* cubic Ti₆Al₂N (Fm3̄m, cubic): DFT (PBEsol) lowest ω_opt(Γ) (< 0 if imaginary) 151.2 cm-1
* kawazulite (Bi₂Te₂Se), strained +3.6% in shear between [112̄0] and [11̄00]: r2SCAN+D3(BJ) lowest ω_opt(Γ) (< 0 if imaginary) 35.44 cm-1
* 3R-TaSe2 (R3m): rev-vdW-DF2 lowest ω_opt(Γ) (< 0 if imaginary) 134.4 cm-1
* cubic antiperovskite Ca3GeO (Pm-3m): MACE-MPA-0 (machine-learned potential) lowest ω_opt(Γ) (< 0 if imaginary) 104.8 cm-1